| Formula | Case | Functional | Remark | Percolation threshold energy for long-range hopping above the most stable site, charge state +2 [eV] |
|---|---|---|---|---|
| an O vacancy in amorphous In-Ga oxide (In:Ga = 1:2) | 180-atom sample no. 3 | DD-PBE0 | a learned potential made the glass; not checked against measurements; the highest saddle's energy is only estimated | 1.15 |